Ir7Mn [Fm-3m, no. 225] by r2SCAN -> rigidity modulus 207 GPa, tensile modulus 514 GPa, negative ratio of transverse to axial strain 0.24, D_calc 20.6 g/cm³, incompressibility K 333 GPa, Ranganathan–Ostoja-Starzewski anisotropy index 0.23